Computed values

formula  case  theory  remark  Eb(O) at constant q = +1 (vs. free O atom, Eb > 0 means bound) [eV]  Eb(O) at constant q = 0 (vs. free O atom, Eb > 0 means bound) [eV]  binding energy relative to an isolated O atom (positive if bound) with the Fermi level at the valence band maximum of Si0.75Ge0.25 [eV]  binding energy relative to an isolated O atom with the Fermi level at midgap of Si0.75Ge0.25 (positive = bound) [eV]
SiO2 on pseudomorphic Si0.75Ge0.25(001) with the in-plane lattice constant of Si  Si dangling bond (backed by two Si and one Ge, a model of the Pb1 centre) with added O near the interface, 1.0 Å into the Si0.75Ge0.25 from interface 1  HISS  one site in one model; the site was built around H, so may be tight; a lower structure may be missing; the passivant also bonds to other atoms; its rebonding leaves an atom further out short of a bond; its depth differs with its charge; not checked against measurements  7.14  7.03  7.09  7.03